Computed values

compound, space group, system, method, remark, result
adsorbed SiCl₄ on Si(111):H with every surface Si site bearing one H, -, "coverage 0.87 per nm², intact", r2SCAN+rVV10, -, shortest non-bonded adsorbate Cl to surface H distance 3.07 Å; largest-magnitude change in Si-Cl bond length on adsorption (signed) 0.002 Å
gas-phase reaction HfI4 + H2O → HfI3(OH) + HI, -, -, PBE0-D3(BJ), not checked against measurements, reaction enthalpy ΔHr at T = 298 K 4.0 kJ mol⁻¹; entropy of reaction at 298 K and 1 bar 25 J/(mol K)
corundum (Al₂O₃), -, "F_O-Hᵢ complex, charge 0, C1 symmetry", HSE06 at r2SCAN's lattice, -, "mean H–Al distance over 2 neighbors of the defect H atom in a 80-site cell with one k-point 1.769 Å; shortest F–Al bond length at the defect (80-site supercell, single k-point) 1.765 Å"
AlH2(EtCp) adsorbed on Al-terminated RuAl(100), -, -, detailed balance with unit sticking on RPBE//rev-vdW-DF2, the same calculation in rev-vdW-DF2 missed its lab check on binding energies, log10 of the thermal desorption rate constant k_des in s⁻¹ at 200 °C 3.7; log10 of the thermal desorption rate constant k_des in s⁻¹ at 300 °C 6.3; log10 of the thermal desorption rate constant k_des in s⁻¹ at 400 °C 8.1
PbF₂(111) in the β phase, -, "reaction Pb* + F* + CH3OH(g) → Pb(OCH3)* + HF(g) at a top Pb atom (originally bonded to 7 F), 1.35 nm² cell", ωB97M-V//r2SCAN+rVV10, not checked against measurements, reaction energy of the ligand uptake step 0.57 eV
amorphous oxide with a metal composition of In:Ga:Zn = 1:2:1, -, "O atom (neighbours Ga at 1.82 Å (which has 4 O), Zn at 2.01 Å (5 O), In at 2.10 Å (6 O)), defect-free, quenched sample 3, 1 eV broadening, energy scale calibrated to ZnO's measured peak", r2SCAN with a full core hole, such values missed their lab check; a learned potential made the glass, onset energy of the oxygen K-edge NEXAFS spectrum at the 0.25 Mb level 531.95 eV; normalized first moment of the O K-edge XAS spectrum over 528–548 eV 538.60 eV; energy position of peak 1 of 3 in the O K-edge X-ray absorption near-edge structure 533.4 eV; energy position of oxygen K-edge XANES peak 2 of 3 536.1 eV; hν at O K-edge XAS peak 3 of 3 538.2 eV
Ru_4 cluster on a 1T-HfS₂ monolayer, -, "lowest form found, unreacted with the surface", r2SCAN+rVV10, this method missed its lab check; rests on an intact structure that is metastable against reacting with the surface; the flat form isn't level, "energy gain per atom on clustering of isolated adatoms (positive if clustering is favourable) 0.16 eV; adatom detachment energy (one atom, final state an isolated adatom) 0.21 eV; excess energy per atom relative to the bulk metal 1.98 eV; energy released per atom on forming the adsorbed cluster from free gas-phase atoms (positive if exothermic) 4.69 eV"
the gas-phase dissociation GeH3(NEt2)⁺ → GeH2(NEt2) + H⁺, -, -, ωB97M-V//ωB97X-D3(BJ), not checked against measurements, 0 K dissociation energy 9.27 eV
wurtzite GaN, P63mc, "F on N's site next to F on N's site, charge +2, C1 symmetry", RPBE at r2SCAN's lattice, -, mean F–Ga distance over 2 neighbors of the defect F with the shorter nearest-Ga distance 2.057 Å; mean F–Ga distance over 2 neighbors of the defect F with the longer nearest-Ga distance 2.098 Å
AsH₃⁺ + GaCl₃ + 2e⁻ fragmentation channel of gas-phase GaCl₃(AsH₃) under electron impact, -, -, ωB97M-V//ωB97X-D3(BJ), not checked against measurements, thermochemical threshold at 0 K 10.22 eV
bare TiC(100) surface, -, "reaction HfCl4 → HfCl3* + Cl* at a full inhibitor layer of butanethiol (bound by BuSH → C4H9S* + H*; 2.5 per nm²), 1.21 nm² cell, gas at 10 Pa", transition-state theory on optB88-vdW//r2SCAN+rVV10, "not checked against measurements; an unconfirmed saddle; the product can fall back, so it assumes a further step that takes 1 s; with estimated vibrations", "base-10 logarithm of the per-site net rate in s⁻¹ at 150 °C, assuming no competing reactions -7.6; base-10 logarithm of the per-site net rate in s⁻¹ at 250 °C, assuming no competing reactions -5.9; base-10 logarithm of the per-site net rate in s⁻¹ at 350 °C, assuming no competing reactions -4.8"
fluorine substituting for oxygen in amorphous indium gallium zinc oxide (In:Ga:Zn = 3:1:1), -, "at an O site originally bonded to Zn at 1.91 Å, In at 2.02 Å, In at 2.03 Å, Fermi level at the conduction band minimum, against ½F2 and ½O2", HSE06, "a learned potential made the glass; not checked against measurements; one site in one model; the ion has left its site, so it's more like an interstitial near a neutral vacancy; includes a lasting rearrangement of the glass", energy of formation for charge state -1 1.21 eV
amorphous SiO₂ structure of typical density obtained via bond-switching moves, -, "one NH3 molecule, at one cell's bottleneck, in a ring of 7 Si and 7 O atoms, centred 1.94 Å from the nearest atom of the undisturbed glass, closest contact H to O 1.79 Å", r2SCAN+rVV10, the glass is a bond-switching model, hop length d over the migration barrier 2.9 Å; maximum net displacement of a glass atom in the jump over the barrier 0.5 Å; energy barrier for that single jump from its higher-energy side at coarser settings 0.05 eV; Em of that single hop from its lower-energy site (coarser settings) 0.42 eV
orthorhombic (Pca2_1) Hf₀.₅Zr₀.₅O₂(111) ferroelectric capacitor with Ru(0001) electrodes at zero bias, -, "6 cation planes thick, ordered alloy, hcp Ru strained to fit the film, abrupt single-domain model, polarization counted from cubic fluorite, with Al in place of all the outermost cations and 1/2 O removed for each outermost cation at its top interface, polarized away from the top interface, at the interface that the polarization points away from", r2SCAN+rVV10, not checked against measurements; the film reconstructed here, number of contacts per unit area between film O and electrode Ru atoms 8.8 per nm²; length of the shortest contact between oxygen in the film and ruthenium in the electrode 1.99 Å; average length of interfacial contacts between O atoms of the film and Ru atoms of the electrode 2.19 Å; number of contacts per unit area between film Al and electrode Ru atoms 13.3 per nm²; length of the shortest contact between aluminum in the film and ruthenium in the electrode 2.61 Å; average length of interfacial contacts between Al atoms of the film and Ru atoms of the electrode 2.92 Å
Mo_4 cluster on a 1T-PtSe₂ monolayer, -, unreacted with the surface, HSE06+D3(BJ)//r2SCAN+rVV10, "the same calculation in r2SCAN+rVV10 missed its lab check; rests on an intact structure that is metastable against reacting with the surface; the program warned about an electronic state; the heaped form may be barely stable, or a saddle; the flat form isn't level", energy of the heaped or upright form less the flat-lying form -0.07 eV
low-density amorphous structure of InGaZnO₄ at 5.24 grams per cubic centimetre, -, "Ga atom (neighbours O at 1.81, 1.85, 1.86 and 1.87 Å; nearest metal Zn at 2.99 Å; 2.36 Å from the defect) at interstitial H (charge +1; as a hydroxyl; nearest metals Ga at 2.4 Å, Zn at 2.4 Å, In at 3.1 Å, Ga at 3.3 Å and Ga at 3.3 Å)", r2SCAN ΔSCF, "not checked against measurements; a learned potential made the glass; without the cell's charged background, about 0.2 eV higher per unit of positive charge", core-electron binding energy shift ΔCEBE of Ga 2p from the Ga mean in the defect-free film -0.03 eV